Simulation summary

According to r²SCAN+rVV10, Y₄CaSb₅ (Immm) has a C44 of 19.1 GPa, a C55 of 61.3 GPa and a C66 of 19.1 GPa. According to r²SCAN+U, Ni₃OF₅ (P1) has a C24 of -19.6 GPa, a C25 of 0.3 GPa, a C26 of -0.2 GPa, a C34 of -20.1 GPa, a C35 of 0.5 GPa and a C36 of 0.1 GPa. At the DFT-r2SCAN level, La₂GeO₂S₃ (Pnma) shows a C11 of 156 GPa, a C12 of 45.8 GPa, a C13 of 31.4 GPa, a C22 of 121 GPa, a C23 of 46.5 GPa and a C33 of 133 GPa. According to r²SCAN+rVV10, SnHgAg₂SeS₃ (Cm) has a C46 of 0.4 GPa. At the DFT-r2SCAN level, SrPd2Ga3 (Cmcm) shows a C44 of 37.6 GPa, a C55 of 8.4 GPa and a C66 of 35.1 GPa. At the DFT-r2SCAN level, RuNiMg₂Sb₂ (Ibam) shows a C11 of 166 GPa, a C12 of 53.3 GPa, a C13 of 57.3 GPa, a C22 of 164 GPa, a C23 of 48.0 GPa and a C33 of 161 GPa. According to DFT-r2SCAN, UCr₃Na₄O₁₄ (P1̄) has a C45 of -2.8 GPa, a C46 of 1.0 GPa and a C56 of -1.7 GPa. According to DFT-r2SCAN, V₃CrSe₆ (P1̄) has a C24 of -2.8 GPa, a C25 of -3.3 GPa, a C26 of -0.6 GPa, a C34 of -5.3 GPa, a C35 of -0.5 GPa and a C36 of 0.2 GPa. According to DFT-r2SCAN, GaTi₄C₂S (P6̄m2) has a C11 of 345 GPa, a C12 of 76.0 GPa, a C13 of 81.2 GPa, a C33 of 317 GPa and a C44 of 132 GPa. According to DFT-r2SCAN, Zn₇Pd₄La₃ (C2/m) has a C46 of 5.2 GPa. According to DFT-r2SCAN, BaYBO4 (P21/m) has a C11 of 122 GPa, a C12 of 47.7 GPa, a C13 of 53.5 GPa, a C22 of 159 GPa, a C23 of 77.5 GPa and a C33 of 223 GPa. At the DFT-r2SCAN level, Pd₆Y₂P (Fm3̄m) (remark: elastically unstable) shows a C11 of 195 GPa, a C12 of 113 GPa and a C44 of -8.2 GPa. According to DFT-r2SCAN, Al₆Ga₂Mg (C2/m) has a C46 of 0.8 GPa. At the r²SCAN+rVV10 level, defect chalcopyrite Ga₂MgSe₄ shows a C16 of 1.7 GPa. At the DFT-r2SCAN level, Au₄CuMn (C2/m) shows a C11 of 166 GPa, a C12 of 138 GPa, a C13 of 120 GPa, a C22 of 149 GPa, a C23 of 137 GPa and a C33 of 164 GPa. At the DFT-r2SCAN level, Sc₆SbAs₂Se₃ (C2/m) shows a C44 of 77.3 GPa, a C55 of 46.5 GPa, a C66 of 44.3 GPa, a C15 of 14.0 GPa, a C25 of -7.0 GPa and a C35 of -5.3 GPa. At the r²SCAN+rVV10 level, Nb₇S₁₂ (C2/m) shows a C44 of 10.4 GPa, a C55 of 10.3 GPa, a C66 of 72.2 GPa, a C15 of 0.3 GPa, a C25 of -0.2 GPa and a C35 of 0.7 GPa. At the DFT-r2SCAN level, PtYCa₂O₆ (P2₁/c) shows a C11 of 220 GPa, a C12 of 134 GPa, a C13 of 91.2 GPa, a C22 of 261 GPa, a C23 of 92.9 GPa and a C33 of 256 GPa. According to DFT-r2SCAN, Ni₃Ti₂ (Cmcm) has a C11 of 298 GPa, a C12 of 135 GPa, a C13 of 104 GPa, a C22 of 267 GPa, a C23 of 153 GPa and a C33 of 278 GPa. At the r²SCAN+rVV10 level, PdNiTe₄ (P2/m) shows a C11 of 64.1 GPa, a C12 of 35.8 GPa, a C13 of 34.6 GPa, a C22 of 132 GPa, a C23 of 50.9 GPa and a C33 of 133 GPa. According to DFT-r2SCAN, Ca2Ni2Ge (Fdd2) has a C44 of 22.0 GPa, a C55 of 33.3 GPa and a C66 of 41.0 GPa. According to DFT-r2SCAN, Zr₃ScY₂N₆ (C2/m) has a C46 of 13.3 GPa. At the DFT-r2SCAN level, Ti3Zn2Al (P4/mmm) shows a C11 of 209 GPa, a C12 of 47.0 GPa, a C13 of 89.5 GPa, a C33 of 173 GPa, a C44 of 112 GPa and a C66 of 48.1 GPa. At the DFT-r2SCAN level, BaCuO2(O2) (P-1) shows a C44 of 22.8 GPa, a C55 of 20.5 GPa, a C66 of 28.6 GPa, a C14 of 1.9 GPa, a C15 of -1.0 GPa and a C16 of 11.1 GPa.